Calculated properties

formula & space group & system & functional & result \\
\hline
SrPbGe$_2$O$_6$ & Fm$\bar{3}$m, cubic & -1.5% uniaxial strain along [111] & PBEsol & E(ε) − E(0) 2.876 meV per atom; uniaxial normal stress (compression negative) -5.324 GPa \\
NaTaO$_2$ & P6$_3$/mmc, hexagonal & - & PBEsol & harmonic mean of the directional hole effective masses 0.630 m0; VRH shear modulus G 114.0 GPa; E$_{VRH}$ 278.4 GPa; c$_{11}$ 411.1 GPa; c$_{12}$ 113.2 GPa \\